Calculated properties

RPBE//rev-vdW-DF2 run on O₃ adsorbed on CH₂CHCH₂-precovered Ir(211) with 1.8 CH₂CHCH₂ per nm², in-plane cell area 1.09 nm² (remark: the same calculation in rev-vdW-DF2 missed its lab check on clean surfaces; a stray imaginary mode, so a lower structure may lie near; an adsorbed state may be short-lived; it may split as it lands) finished: adsorption energy ΔE_ads (exothermic negative) = -2.78 eV